Computed values

Crystal, System, Method, Remark, C_Q(⁶⁷Zn) [MHz]
melt-quenched amorphous InGaZnO4 (quench rate 3 K/ps), "Zn atom (bonded to 4 O; 2.54 Å from the defect) at interstitial H (charge +1; as a hydroxyl; nearest metals Zn at 2.4 Å, Zn at 2.5 Å, In at 2.7 Å, Ga at 2.7 Å and Zn at 2.8 Å)", HSE06 on r²SCAN geometries, such values missed their lab check; a learned potential made the glass; includes a lasting rearrangement of the glass, -16.5